Computed values

| Crystal | Case | Method | Remark | Segregation energy from a substitutional site in bulk Ru (negative if bound) [eV] |
|---|---|---|---|---|
| Mg impurity at the (11-24) symmetric tilt boundary with [1-100] tilt axis in hexagonal close-packed Ru | interstitial site of lowest energy, 1 impurity atom per 0.65 nm² | r2SCAN | this method missed its lab check | 0.60 |